Calculated properties

1. Zn_6 on F-terminated TiN(111), F filling every site of the next N layer, lowest form found, unreacted with the surface: RPBE (remark: the same calculation in r2SCAN+rVV10 missed its lab check; a larger cell may hold a lower, longer shape; an idealized termination) island binding energy per atom with respect to well-separated adatoms (> 0 if bound) 0.09 eV, detachment energy of one atom to an isolated adatom 0.08 eV, energy per metal atom referenced to the bulk phase of the metal 0.63 eV, average energy per atom needed to remove all atoms of the cluster from the surface to vacuum as free atoms 0.12 eV, energy to split into supported clusters of 4 and 2 atoms 0.18 eV, energy to split into supported clusters of 3 and 3 atoms 0.47 eV
2. cluster of 4 Fe atoms on the clean rutile TiO2(110) surface, lowest form found, unreacted with the surface: rev-vdW-DF2 (remark: the same calculation in r2SCAN+rVV10 missed its lab check; depends on the slab's thickness) island binding energy per atom with respect to well-separated adatoms (> 0 if bound) 0.48 eV, detachment energy of one atom to an isolated adatom 0.94 eV, energy per metal atom referenced to the bulk phase of the metal 1.66 eV, average energy per atom needed to remove all atoms of the cluster from the surface to vacuum as free atoms 3.37 eV, energy to split into supported clusters of 2 and 2 atoms 1.63 eV
3. Re_5 supported on β-Si3N4 (10-10) with 4.5 NH2 per nm² and 4.5 NH per nm², lowest form found, unreacted with the surface: rev-vdW-DF2 (remark: the same calculation in r2SCAN+rVV10 missed its lab check; may include a change of the surface itself; rests on an intact structure that is metastable against reacting with the surface; a cluster changed between flat and heaped in this method) island binding energy per atom with respect to well-separated adatoms (> 0 if bound) 4.15 eV, detachment energy of one atom to an isolated adatom 5.11 eV, energy per metal atom referenced to the bulk phase of the metal 3.35 eV, average energy per atom needed to remove all atoms of the cluster from the surface to vacuum as free atoms 4.73 eV, energy to split into supported clusters of 3 and 2 atoms 6.10 eV
4. Nb_4 on clean GaN(10-10), lowest form found, unreacted with the surface: r²SCAN+rVV10 (remark: this method missed its lab check; the intact adatom is only metastable; the flat form isn't level) island binding energy per atom with respect to well-separated adatoms (> 0 if bound) 0.50 eV, detachment energy of one atom to an isolated adatom 0.97 eV
5. Al_2/Si(100)-p(2×2), clean, asymmetric dimers, lowest form found, unreacted with the surface: rev-vdW-DF2 (remark: the same calculation in r2SCAN+rVV10 missed its lab check) island binding energy per atom with respect to well-separated adatoms (> 0 if bound) 0.46 eV, detachment energy of one atom to an isolated adatom 0.92 eV
6. supported Ti_5 cluster on bare β-phase Mo2N(001), lowest form found, unreacted with the surface: r²SCAN+rVV10 (remark: this method missed its lab check; rests on an intact structure that is metastable against reacting with the surface; the slab's magnetism may be an artefact) island binding energy per atom with respect to well-separated adatoms (> 0 if bound) 0.53 eV, detachment energy of one atom to an isolated adatom 0.45 eV
7. Re_6 on clean ZrN(100), lowest form found, unreacted with the surface: RPBE (remark: the same calculation in r2SCAN+rVV10 missed its lab check; the program warned about an electronic state) island binding energy per atom with respect to well-separated adatoms (> 0 if bound) 1.73 eV, detachment energy of one atom to an isolated adatom 1.78 eV, energy per metal atom referenced to the bulk phase of the metal 1.90 eV, average energy per atom needed to remove all atoms of the cluster from the surface to vacuum as free atoms 5.14 eV, energy to split into supported clusters of 4 and 2 atoms 3.11 eV, energy to split into supported clusters of 3 and 3 atoms 4.09 eV
8. a 5-atom Al cluster on bare RuAl(110), lowest form found, unreacted with the surface: r²SCAN+rVV10 (remark: this method missed its lab check; a larger cell may hold a lower, longer shape; the program warned about an electronic state; the slab's magnetism may be an artefact) island binding energy per atom with respect to well-separated adatoms (> 0 if bound) 0.02 eV, detachment energy of one atom to an isolated adatom 0.21 eV, energy per metal atom referenced to the bulk phase of the metal -0.81 eV, average energy per atom needed to remove all atoms of the cluster from the surface to vacuum as free atoms 4.55 eV, energy to split into supported clusters of 3 and 2 atoms -0.12 eV